First-principles data

crystal	space group	theory	average electron effective mass [m_e]	measured
CuSbS2	No. 62	LDA	0.62	-
wurtzite GaP	P63mc	LDA	0.17	GaP (F-43m): electron mass = 0.25 m_e (n-type, cyclotron mass, B along [100], pulsed-field cyclotron resonance)